{"formula": "IOF3", "sg": "P212121, #19", "xc": "r2SCAN+D4", "total magnetic moment per atom [μB per atom]": 0.0}
{"formula": "Mn3B", "sg": "Cmcm, #63", "xc": "r²SCAN", "total magnetic moment per atom [μB per atom]": 0.0}